DFT-HSE06 predicts that P on Si's site with added H near the interface of SiO2 on Si(001) (model 3) (7.7 Å into the Si from interface 1) (remark: one site in one model; the passivant doesn't stay bonded at the defect; its depth differs with its charge; not checked against measurements) has an E$_{bind}$ (E$_{F}$ at Si VBM, relative to interstitial H at 8.3 Å depth in Si, positive = bound) of -0.30 eV.